- LuBiO3 (R3c): r²SCAN net magnetic moment μ 0.0 μB per atom
- MgTiN2 (P2/c): HSE06 net magnetic moment μ 0.0 μB per atom
- Ca4Rh3C5 (C2/m): r²SCAN net magnetic moment μ 0.0 μB per atom
- YTaC2 (R-3m): r²SCAN net magnetic moment μ 0.0 μB per atom
- 2H-SnS2 (P-3m1): HSE06+D3 net magnetic moment μ 0.0 μB per atom
- BiGa2Se4 (P4/nnc): HSE06+D3 net magnetic moment μ 0.0 μB per atom
- Ta2ZnGa2Al3 (P-4m2): r²SCAN net magnetic moment μ 0.0 μB per atom
- Ti2Rh6H (Fm-3m): r²SCAN net magnetic moment μ 0.0 μB per atom